Q: What does hybrid DFT (HSE06) give for the (0001) CaBiRuO₆ surface (P-31c, No. 163) (terminated by half a layer of Ca, with 3 O beneath, from the bulk band edges)?
A: The ionization energy is 8.31 eV.

Q: What does r²SCAN with HSE06 band edges give for a Na monovacancy (VNa) in NaLi₃SiO₄ (I4₁/a, No. 88) (remark: further charges may be stable)?
A: The (0/-) charge transition level above the VBM is 1.73 eV and the (0/-) charge transition level below the CBM is 4.74 eV.

Task: estimate the hybrid DFT (HSE06) result for a vacancy–Zr defect pair (VO–ZrSi) in α-quartz silica.
Answer: metastable (+/0) charge transition level above the VBM 2.69 eV and metastable (+/0) charge transition level below the CBM 5.09 eV

Task: estimate the DFT (r2SCAN) result for Hf3GeO8 (I-42m).
Answer: atomic volume 10.8 A^3/atom

Task: estimate the DFT (r2SCAN) result for the (001) KNd₂CuS₄ surface (Cmcm, No. 63) (terminated by half a layer of KCuS, with S beneath, from the bulk band edges) (remark: 4f levels left out).
Answer: CBM depth below vacuum 3.76 eV

Task: estimate the hybrid DFT (HSE06) result for the (0001) 2H-molybdenum diselenide surface (Se-terminated, with Mo beneath, from the bulk band edges).
Answer: ionization energy 5.38 eV

Task: estimate the r²SCAN+rVV10 result for the (100) Sr₂GaAsSe₅ surface (Cmc2₁, No. 36) (Sr₂GaAsSe₅-terminated, with Sr₂GaAsSe₅ beneath).
Answer: surface energy γ 0.67 J/m2

Q: What does DFT (r2SCAN) give for the (100) Cd₂Ge₂AsP₃ surface (C2, No. 5) (terminated by half a layer of P, with CdGe beneath)?
A: The direction-averaged surface stress (tensile positive) is 1.2 N/m.

Task: estimate the r²SCAN+rVV10 result for a dilute Mn solute in Nb3Te4 (P63/m) (remark: it replaces Nb).
Answer: enthalpy of dissolution per solute atom at saturation 0.85 eV, ΔV 2.9 Å³ per solute atom and impurity magnetic moment 3.9 μ_B

Task: estimate the DFT (r2SCAN) result for a random alloy of GaN₀.₉₆₄As₀.₀₃₆ (F-43m, No. 216).
Answer: formation energy from the elements -0.59 eV per atom

Task: estimate the DFT (r2SCAN) result for the (103) Ba₂ZnF₆ surface (I4/mmm, No. 139) (terminated by half a layer of F, with F and F beneath).
Answer: displacement of surface fluorine atoms away from the middle of the slab -0.39 Å

Task: estimate the r²SCAN+U result for the (110) SrCoGe₂O₆ surface (C2/c, No. 15) (O-terminated, with CoO beneath, from the bulk band edges).
Answer: CBM depth below vacuum 3.81 eV

Task: estimate the hybrid DFT (HSE06) result for a Mg monovacancy (VMg) in high-temperature clinoenstatite (magnesium metasilicate) (4e (0, 0.74, 0.25)).
Answer: (3+/2+) charge transition level above the VBM 0.47 eV, (3+/2+) charge transition level below the CBM 6.11 eV, (2+/+) charge transition level above the VBM 0.95 eV, (2+/+) charge transition level below the CBM 5.63 eV, (+/-) charge transition level above the VBM 1.28 eV and (+/-) charge transition level below the CBM 5.31 eV

Task: estimate the r²SCAN+U result for Ni₃Sn(PO₄)₄ (Pm, No. 6).
Answer: net spin moment 0.17 Bohr magnetons per atom

Q: What does DFT (r2SCAN) give for the (21-1) GdY₁₅O₂₄ surface (C2, No. 5) (terminated by 3 O, with 3 O, 3 O, 3 O and GdY₅ beneath and, on the other side, terminated by 3 O, with 3 O, 3 O, 3 O and 6 Y beneath)?
A: The γ_avg is 1.07 J/m2, the energy of occupied surface states above the valence band maximum is 0.48 eV, the unoccupied surface-state position below the conduction band edge is 0.47 eV and the half the trace of the mean surface stress tensor (tensile positive) is 0.8 N/m.

Task: estimate the DFT (r2SCAN) result for a Sn-vacancy complex (VSi–SnSi) in diamond cubic silicon (Fd-3m, No. 227).
Answer: energy of the lowest-lying structure found with net charge 0 and pair distance 3.85 Å, referenced to the closest pair 0.88 eV, energy of the lowest-lying structure found with net charge 0 and pair distance 4.52 Å, referenced to the closest pair 1.32 eV and energy of the lowest-lying structure found with net charge 0 and pair distance 5.45 Å, referenced to the closest pair 1.33 eV